Crystal	Case	Functional	E_vac − E_CBM [eV]	experiment
SC16 GaAs(001) surface	3.5 Å thin film	r²SCAN	3.77	GaAs (F-43m): electron affinity 4.07 eV (p-type)